Calculated properties

Task: estimate the r2SCAN result for monoclinic scandium indium gallium nitride ScIn₄GaN₆ in Cm.
Answer: calculated widest gap near the Fermi level 0.899 eV and calculated gap between filled and empty levels 0.899 eV

Task: estimate the r2SCAN result for orthorhombic yttrium copper oxide Y₃CuO in Cmcm.
Answer: density of states within about 0.4 eV of the Fermi level 0.744 states/eV per atom

Q: What does r2SCAN+D3(BJ) give for Bi(Mo) in hexagonal MoS₄Se₂W₂ in P-6m2 (1/4 substitution)?
A: The lattice constant a is 3.235 Å, the lattice constant c is 19.72 Å, the mean distance from the doped site to its 6 nearest neighbours is 2.768 Å and the change in volume per atom is 2.747 %.

Q: What does r2SCAN give for a neutral P vacancy (next to 4 In) in In4AlP2Sb3 in P1 (30-atom cell, from the pure elements)?
A: The formation energy is 2.30 eV.

Task: estimate the HSE06 result for the (0 1 0) orthorhombic palladium antimonide Pd₃Sb₂ surface in Ibam (16.3 Å thick film).
Answer: work function 4.65 eV

Q: What does r2SCAN give for the (11-20) surface of La2CuSi in R3m (4.2 Å film)?
A: The mean distance to the nearest neighbour is 2.601 Å, the distance between the film's outermost nuclei is 2.614 Å and the shortest distance between two atoms is 2.362 Å.

Q: What does HSE06 give for a (001)-cut slab of nickel gallium antimonide Ni₈Ga₂Sb (approximately 11 Å thick, indexed in the unit cell of the ordered structure)?
A: The calculated band gap is 0.00 eV.

Task: estimate the HSE06 result for trigonal C₃N₃Si₂Ti₈ in P-3m1.
Answer: formation energy -1.28 eV/atom

Task: estimate the PBEsol result for In(Sn) in triclinic F₆HSnTl in P1 (1/4 substitution).
Answer: substitution energy 1.85 eV

Task: estimate the r2SCAN+D3(BJ)-ATM result for monoclinic strontium gallium germanide Sr₂Ga₂Ge in C2/m (remark: doubtful: it includes the strain energy of another functional's geometry).
Answer: formation energy -0.60 eV/atom

Task: estimate the GAM result for chalcopyrite AgAlSe2 in I-42d.
Answer: elastic constant C44 24.49 GPa, Poisson's ratio (Hill average) 0.318, longitudinal speed of sound in a polycrystal 3.830 km/s, transverse speed of sound in a polycrystal 1.980 km/s and elastic Debye temperature 220.8 K

Q: What does PBEsol give for monoclinic scandium indium selenide Sc₃In₂Se₆ in C2/m (remark: without LO-TO splitting)?
A: The highest zone-center phonon frequency is 283 cm-1.

Task: estimate the BLYP result for the (110) surface of Si2C in I41/amd (5.7 Å film).
Answer: density of states within about 0.2 eV of the Fermi level 0.401 states/eV per atom

Q: What does PBEsol+SOC give for Zn(In) (site 1 of 3) in cubic Au₄In₇Bi intermetallic in P-43m (1/14 substitution)?
A: The substitution energy is 0.30 eV.

Task: estimate the HSE06 result for neutral In(Cu) in cubic AgCu₄In intermetallic in F-43m (24-atom simulation cell).
Answer: density of states within about 0.4 eV of the Fermi level 0.282 states/eV per atom

Task: estimate the PBEsol result for a (001)-cut slab of Cr₃Co intermetallic (t_film ≈ 8 Å, surface ∥ parent {110}_cubic, outermost Co → Ni) (remark: doubtful).
Answer: work function 4.92 eV

Q: What does PET-MAD-S 1.6 (machine-learned potential) give for monoclinic niobium molybdenum arsenide NbMoAs₂ in Pc?
A: The volume is 16.9 Å³/atom.

Task: estimate the r2SCAN result for Ge(Ga) (site 3 of 3) in triclinic ordered In₀.₆₂₅Ga₀.₃₇₅Sb in P1 (1/6 substitution).
Answer: lattice constant a 4.549 Å, lattice constant b 7.850 Å, lattice constant c 15.71 Å, mean distance from the doped site to its 4 nearest neighbours 2.744 Å and change in volume per atom 0.733 %

Task: estimate the LDA result for S(N) (next to 3 Al and 3 Y) in monoclinic yttrium scandium aluminum nitride Y₃Sc₂Al₂N₇ in C2/m (1/21 substitution).
Answer: calculated gap between filled and empty levels 0.000 eV

Q: What does HSE06 give for hexagonal Ti₂Sn intermetallic in P6₃/mmc?
A: The density of states within about 0.4 eV of the Fermi level is 0.432 states/eV per atom.

Q: What does TM give for HfCo2Ga in P63/mmc?
A: The density of states within about 0.4 eV of the Fermi level is 1.173 states/eV per atom.

Task: estimate the r2SCAN result for the (11-20) trigonal IMgO₆Tl surface in P312 (7.8 Å thick film).
Answer: surface energy 1.33 J/m2

Q: What does r2SCAN+SOC give for neutral Asᵢ in tetragonal strontium platinum copper arsenide SrPtCuAs₂ in P4/nmm (30-atom simulation cell)?
A: The density of states within about 0.4 eV of the Fermi level is 0.276 states/eV per atom.

Q: What does HSEsol give for the (100) surface of Nb3WMo2 in Cmmm (4.5 Å film) (remark: doubtful: it includes the strain energy of another functional's geometry)?
A: The surface energy is 3.06 J/m2.